DFT results

Formula & Case & Theory & Remark & Band position (harmonic approximation) [cm⁻¹] & Vibrational wavenumber in the harmonic approximation with hydrogen exchanged for deuterium [cm⁻¹] \\
\hline
amorphous SiO2 surface model (OH coverage = 4.1 nm⁻²) & band of the Si-O stretch of OH bonded to Si (the lower in wavenumber of 2 such; one mode per cell) at the reacting site after the step O-H* + O-Hf(OH)3* → (O)2Hf(OH)2* + H2O (earlier: HfCl4 binds at O-H and loses Cl as HCl, then H2O replaces the grafted group's Cl with OH, releasing HCl (three times)), cell area 1.5 nm² & r2SCAN+rVV10 & such values missed their lab check in r2SCAN+rVV10; one small patch, and a learned potential made the glass; the product may have lower forms & 1011 & 1011 \\